{"formula": "CO on Pt(111) precovered with 0.25 ML O in fcc sites, (2×2) cell", "case": "coverage 0.94 per nm², intact", "xc": "RPBE", "remark": "not checked against measurements; at best metastable, as a reacted form is lower in r2SCAN+rVV10; a bond of the surface opens", "adsorption energy (negative if bound) [eV]": -1.36}
{"formula": "CH3 on the (100) surface of iridium", "xc": "RPBE//rev-vdW-DF2", "remark": "the same calculation in rev-vdW-DF2 missed its lab check", "adsorption energy (negative if bound) [eV]": -1.74, "formation energy (against CH4(g) and H2(g)) [eV]": 0.63}
{"formula": "hexafluorobutadiene adsorbed on Si0.5Ge0.5(100)-(2×1), with one Cl on each dimer atom", "case": "coverage 0.82 per nm², intact", "xc": "r²SCAN+rVV10", "remark": "not checked against measurements; one random arrangement of the alloy", "adsorption energy (negative if bound) [eV]": -0.34}
{"formula": "Co(acac)3 adsorbed on Si-terminated CoSi2(111) precovered with 2.0 N(CH3)2 per nm²", "case": "1.49 nm² cell, acac: acetylacetonate", "xc": "RPBE//rev-vdW-DF2", "remark": "the same calculation in rev-vdW-DF2 missed its lab check on clean surfaces", "adsorption energy (negative if bound) [eV]": 0.54}
{"formula": "incoming I atom adsorbed on Rh(111) with 5.0 I per nm² already on the surface", "case": "1.01 nm² cell", "xc": "rev-vdW-DF2", "remark": "this method missed its lab check on clean surfaces", "adsorption energy (negative if bound) [eV]": -2.32, "change in adsorption energy from the clean surface (positive if weaker) [eV]": 1.08}
{"formula": "atomic Cl adsorbed on Si-terminated NbSi2(10-12) precovered with 13.7 Si per nm²", "case": "1.53 nm² cell", "xc": "r²SCAN+rVV10//rev-vdW-DF2", "remark": "the same calculation in rev-vdW-DF2 missed its lab check on clean surfaces; the surface itself rearranges; the layer has a lower arrangement that the search missed", "adsorption energy (negative if bound) [eV]": -3.82, "change in adsorption energy from the clean surface (positive if weaker) [eV]": -0.01}
{"formula": "SiH2Cl2 on Co/Si-terminated CoSi(100) + 3.2 Me-amd/nm² precoverage", "case": "1.56 nm² cell, Me-amd: N,N'-dimethylacetamidinate", "xc": "r²SCAN+rVV10//rev-vdW-DF2", "remark": "the same calculation in rev-vdW-DF2 missed its lab check on clean surfaces; it may split as it lands; the layer has a lower arrangement that the search missed; the slab's lower magnetic state isn't used", "adsorption energy (negative if bound) [eV]": -0.48}
{"formula": "TiCl4 adsorbed on Al-terminated γ-TiAl(110) precovered with 17.5 Al per nm²", "case": "1.37 nm² cell", "xc": "optB88-vdW//rev-vdW-DF2", "remark": "the same calculation in rev-vdW-DF2 missed its lab check on clean surfaces", "adsorption energy (negative if bound) [eV]": -1.00, "change in adsorption energy from the clean surface (positive if weaker) [eV]": 1.50}
{"formula": "BF3 adsorbed on fluorinated bixbyite Y2O3(111), with 3.1 bridging F per nm²", "case": "coverage 0.52 per nm², intact", "xc": "ωB97M-V//r²SCAN+rVV10", "remark": "not checked against measurements", "adsorption energy (negative if bound) [eV]": -2.85}
{"formula": "cyclo[C(CH3)(SiH3)CHCHCHCH] adsorbed on Si-terminated ZrSi2(021) (axes c < a < b)", "xc": "r²SCAN+rVV10//rev-vdW-DF2", "remark": "the same calculation in rev-vdW-DF2 missed its lab check", "adsorption energy (negative if bound) [eV]": -1.45, "formation energy (against CH4(g), SiH4(g) and H2(g)) [eV]": 6.02}
{"formula": "trimethylgallium (TMGa) on clean Nb(110)", "case": "coverage 0.81 per nm², intact", "xc": "rev-vdW-DF2", "remark": "the same calculation in r2SCAN+rVV10 missed its lab check; at best metastable, as a reacted form is lower in r2SCAN+rVV10", "adsorption energy (negative if bound) [eV]": -1.64}
{"formula": "SiH3Cl adsorbed on Si-terminated Mo3Si(110) precovered with 17.7 F per nm²", "case": "1.35 nm² cell", "xc": "optB88-vdW//rev-vdW-DF2", "remark": "the same calculation in rev-vdW-DF2 missed its lab check on clean surfaces; the surface itself rearranges", "adsorption energy (negative if bound) [eV]": -0.38}
{"formula": "AlEt3 adsorbed on bare AlN(10-10)", "case": "coverage 1.08 per nm², intact", "xc": "rev-vdW-DF2//r²SCAN+rVV10", "remark": "not checked against measurements; partly dissociated, with a bond stretched by over 18%; counts from the monomer, though the vapour can be largely dimers; at best metastable, as a reacted form is lower in r2SCAN+rVV10", "adsorption energy (negative if bound) [eV]": -3.16}
{"formula": "Mo((CH3)3CN)2(N(CH3)2)2 adsorbed on Si-terminated tetragonal MoSi2(112) precovered with 4.8 H per nm²", "case": "1.65 nm² cell", "xc": "r²SCAN+rVV10//rev-vdW-DF2", "remark": "the same calculation in rev-vdW-DF2 missed its lab check on clean surfaces", "adsorption energy (negative if bound) [eV]": -3.25, "change in adsorption energy from the clean surface (positive if weaker) [eV]": 0.21}
{"formula": "Hf(NEtMe)4 adsorbed on fluorinated rutile SnO2(110), with 4.7 terminal F and 4.7 bridging F per nm²", "case": "coverage 0.58 per nm², intact", "xc": "r²SCAN+rVV10", "remark": "not checked against measurements; a lower structure may have been missed; depends on the slab's thickness; at best metastable, as a reacted form is lower in r2SCAN+rVV10", "adsorption energy (negative if bound) [eV]": -3.00}
{"formula": "HF adsorbed on the Al-terminated Ni2Al3(10-11) surface", "xc": "optB88-vdW//rev-vdW-DF2", "remark": "the same calculation in rev-vdW-DF2 missed its lab check", "adsorption energy (negative if bound) [eV]": -0.37}
{"formula": "hydroxylated bixbyite In2O3(111) (3.4 bridging OH per nm²) with adsorbed CF4", "case": "coverage 0.56 per nm², intact", "xc": "rev-vdW-DF2//r²SCAN+rVV10", "remark": "not checked against measurements", "adsorption energy (negative if bound) [eV]": -0.19}
{"formula": "GaEt3 adsorbed on chlorinated rutile TiO2(110), with 2.6 terminal Cl and 2.6 bridging Cl per nm²", "case": "coverage 0.87 per nm², intact", "xc": "HSE06-D3//r²SCAN+rVV10", "remark": "not checked against measurements; depends on the slab's thickness; at best metastable, as a reacted form is lower in r2SCAN+rVV10", "adsorption energy (negative if bound) [eV]": -1.42}
{"formula": "SiH4 adsorbed on the Mo(321) surface precovered with 5.4 × 10^14 Si atoms/cm²", "case": "1.11 nm² cell", "xc": "rev-vdW-DF2", "remark": "this method missed its lab check on clean surfaces; an adsorbed state may be short-lived; it may split as it lands", "adsorption energy (negative if bound) [eV]": -1.57}
{"formula": "Ru(CH2CHCHCH2)(PhEt) adsorbed on Ru(10-15) precovered with 5.9 CO per nm²", "case": "1.69 nm² cell, PhEt: ethylbenzene", "xc": "optB88-vdW//rev-vdW-DF2", "remark": "the same calculation in rev-vdW-DF2 missed its lab check on clean surfaces; an adsorbed state may be short-lived", "adsorption energy (negative if bound) [eV]": -3.99, "change in adsorption energy from the clean surface (positive if weaker) [eV]": 0.46}
{"formula": "SiH2Cl2 on sphalerite-type ZnS(110) with one H2S per top Zn, a third of which are split into SH and H", "case": "coverage 0.82 per nm², intact", "xc": "rev-vdW-DF2//r²SCAN+rVV10", "remark": "not checked against measurements", "adsorption energy (negative if bound) [eV]": -0.38}
{"formula": "NO adsorbed on bare GaN(10-10)", "case": "coverage 1.01 per nm², intact", "xc": "RPBE-D3//r²SCAN+rVV10", "remark": "not checked against measurements", "adsorption energy (negative if bound) [eV]": -0.65}
{"formula": "WCl5 on clean Cu(100)", "case": "coverage 0.99 per nm², intact", "xc": "vdW-DF2", "remark": "the same calculation in r2SCAN+rVV10 missed its lab check", "adsorption energy (negative if bound) [eV]": -1.41}
{"formula": "AlEt3 adsorbed on Si(111), with one Cl on each top Si atom", "case": "coverage 0.87 per nm², intact", "xc": "HSE06-D3//r²SCAN+rVV10", "remark": "not checked against measurements; counts from the monomer, though the vapour can be largely dimers", "adsorption energy (negative if bound) [eV]": -0.58}